Simulation summary

compound	system	functional	remark	interaction energy (1.1 Å apart) [eV]	interaction energy (1.2 Å apart) [eV]	interaction energy (1.3 Å apart) [eV]	interaction energy (1.4 Å apart) [eV]	interaction energy (1.5 Å apart) [eV]	interaction energy (1.6 Å apart) [eV]
pair of neutral Ne and Sr atoms in vacuum	lowest electronic state found, relative to the separated-atom limit	scalar-relativistic PBE0	not checked against measurements	46.80	32.33	22.29	15.24	10.33	6.962